compound  theory  remark  defect segregation energy with respect to bulk ZrN (negative = bound) [eV]
diffusion of the N vacancy along the Σ5 (310)[001] symmetric tilt grain boundary in rock-salt ZrN  DFT (r2SCAN)  not checked against measurements; the host has moments that may be an artifact  -0.31